First-principles data

a-InGaZnO$_{4}$ (cooling rate 3 K/ps), O atom (of a hydroxyl; neighbours Zn at 1.94 Å (which has 5 O), In at 2.41 Å (5 O); H at 0.971 Å; 0.97 Å from the defect) at interstitial H (charge -1; as a hydroxyl; nearest metals Zn at 2.3 Å, Ga at 2.3 Å, In at 2.5 Å, Ga at 2.8 Å and In at 2.8 Å)
functional: LAK on r2SCAN geometries
remark: such values missed their lab check; a learned potential made the glass; it may ionize in a larger cell; metals trap two of the electrons, and in HSE06 such forms are almost never as stable as charge +1
oxygen-17 quadrupolar coupling C_Q: 5.62 MHz
asymmetry parameter η of the electric field gradient tensor: 0.89